Computed values

- Sc4Bi3Te (Pmm2, #25), spin-orbit: if heavy: the bands' velocities (r2SCAN, with PBEsol's spin-orbit correction) r2SCAN plasma energy including any spin-orbit correction 2.62 eV